crystal & space group & case & functional & result & observed \\
\hline
Sc$_4$CdAs$_4$S & #160 & - & PET-OMat-S+D3(BJ) (machine-learned potential) & VRH shear modulus G 3.97 GPa; VRH-averaged elastic modulus E 11.66 GPa; single-crystal elastic constant C11 64.99 GPa; single-crystal elastic constant C12 54.79 GPa; single-crystal elastic constant C13 54.39 GPa; single-crystal elastic constant C33 71.80 GPa & - \\
Hg$_2$Cd$_2$S$_3$Se & #156 & - & PBE+D3 & VRH shear modulus G 13.69 GPa; VRH-averaged elastic modulus E 37.87 GPa; single-crystal elastic constant C11 74.05 GPa; single-crystal elastic constant C12 48.29 GPa; single-crystal elastic constant C13 39.34 GPa; single-crystal elastic constant C33 83.26 GPa & - \\
AgAl & #166 & - & SevenNet-0 (machine-learned potential) & VRH shear modulus G 16.69 GPa; VRH-averaged elastic modulus E 47.32 GPa; single-crystal elastic constant C11 101.1 GPa; single-crystal elastic constant C12 83.35 GPa; single-crystal elastic constant C13 85.46 GPa; single-crystal elastic constant C33 181.9 GPa & - \\
Sr$_2$TiPbO$_6$ & #123 & - & DFT (PBE) & VRH shear modulus G 75.46 GPa; VRH-averaged elastic modulus E 190.3 GPa; single-crystal elastic constant C11 253.8 GPa; single-crystal elastic constant C12 76.06 GPa; single-crystal elastic constant C13 71.75 GPa & - \\
ordered Ta$_{0.5}$Nb$_{0.5}$P & #44 & - & PET-MAD-S 1.6 (machine-learned potential) & VRH shear modulus G 97.95 GPa; VRH-averaged elastic modulus E 246.4 GPa; Poisson's ratio from the Hill-averaged bulk and shear moduli 0.258; longitudinal wave velocity of the polycrystalline aggregate 5.845 km/s; v$_t$ (polycrystal) 3.338 km/s; θ$_D$ from elastic constants 439.6 K & - \\
cadmium selenide & #216 & lattice fixed to that of CdS & DFT-LDA & VRH shear modulus G 8.34 GPa; VRH-averaged elastic modulus E 24.36 GPa; single-crystal elastic constant C11 107.9 GPa; single-crystal elastic constant C12 100.7 GPa; single-crystal elastic constant C44 14.50 GPa & CdSe (F-43m): Young's modulus = 53 GPa (film, on GaSb (211)B substrate, nanoindentation); unstrained CdSe (P63mc): shear modulus = 15 GPa (polycrystal, 298 K) \\
2H-aluminium phosphide & - & - & LAK & VRH shear modulus G 55.09 GPa; VRH-averaged elastic modulus E 137.3 GPa; single-crystal elastic constant C11 171.1 GPa; single-crystal elastic constant C12 57.79 GPa; single-crystal elastic constant C13 40.36 GPa & - \\
HfZrRe$_2$Si$_2$ & #189 & - & SevenNet-0 (machine-learned potential) & VRH shear modulus G 51.16 GPa; VRH-averaged elastic modulus E 141.3 GPa; ΔE vs. Amm2 order 0.145 meV/atom & - \\
Sr$_2$HfTiO$_6$ & #123 & - & MACE-MPA-0 (machine-learned potential) & VRH shear modulus G 101.2 GPa; VRH-averaged elastic modulus E 252.8 GPa; single-crystal elastic constant C11 300.9 GPa; single-crystal elastic constant C12 112.9 GPa; single-crystal elastic constant C13 89.70 GPa; single-crystal elastic constant C33 324.1 GPa & - \\
Sn$_2$NCl & #166 & - & PET-OMAD-S (machine-learned potential) & VRH shear modulus G 19.58 GPa; VRH-averaged elastic modulus E 53.00 GPa; single-crystal elastic constant C11 77.69 GPa; single-crystal elastic constant C12 33.41 GPa; single-crystal elastic constant C13 55.50 GPa; single-crystal elastic constant C33 137.3 GPa & - \\
ScBiAl2O6 & P4/mmm & - & MACE-MPA-0 (machine-learned potential) & VRH shear modulus G 104.2 GPa; VRH-averaged elastic modulus E 265.2 GPa; single-crystal elastic constant C11 309.6 GPa; single-crystal elastic constant C12 141.2 GPa; single-crystal elastic constant C13 129.9 GPa; single-crystal elastic constant C33 327.0 GPa & - \\
ZnHg$_5$Te$_6$ & #157 & - & PET-OMAD-S (machine-learned potential) & VRH shear modulus G 13.47 GPa; VRH-averaged elastic modulus E 36.61 GPa; single-crystal elastic constant C11 61.20 GPa; single-crystal elastic constant C12 37.63 GPa; single-crystal elastic constant C13 28.92 GPa; single-crystal elastic constant C33 76.28 GPa & - \\
Nb$_5$C$_2$N$_3$ & #12 & - & PET-OMat-S (machine-learned potential) & VRH shear modulus G 137.1 GPa; VRH-averaged elastic modulus E 354.0 GPa; Poisson's ratio from the Hill-averaged bulk and shear moduli 0.291; longitudinal wave velocity of the polycrystalline aggregate 7.712 km/s; v$_t$ (polycrystal) 4.189 km/s; θ$_D$ from elastic constants 620.6 K & - \\
half-Heusler TaFeSb & F-43m & - & PET-OMat-S (machine-learned potential) & VRH shear modulus G 80.55 GPa; VRH-averaged elastic modulus E 209.4 GPa; single-crystal elastic constant C11 323.2 GPa; single-crystal elastic constant C12 100.2 GPa; single-crystal elastic constant C44 64.65 GPa; Poisson's ratio from the Hill-averaged bulk and shear moduli 0.300 & - \\
fluorite titania & - & - & SevenNet-0 (machine-learned potential) & VRH shear modulus G 95.82 GPa; VRH-averaged elastic modulus E 256.4 GPa; single-crystal elastic constant C11 566.4 GPa; single-crystal elastic constant C12 112.9 GPa; single-crystal elastic constant C44 49.08 GPa; Poisson's ratio from the Hill-averaged bulk and shear moduli 0.338 & TiO2 (rutile, P42/mnm): shear modulus = 115 GPa (isotropic average), Poisson's ratio = 0.28; TiO2 (tetragonal): Young's modulus = 280 GPa \\
Mg$_3$SSe$_2$ & #44 & - & SevenNet-l3i5 (machine-learned potential) & VRH shear modulus G 17.25 GPa; VRH-averaged elastic modulus E 46.11 GPa; Poisson's ratio from the Hill-averaged bulk and shear moduli 0.337; longitudinal wave velocity of the polycrystalline aggregate 4.965 km/s; v$_t$ (polycrystal) 2.464 km/s; θ$_D$ from elastic constants 279.3 K & - \\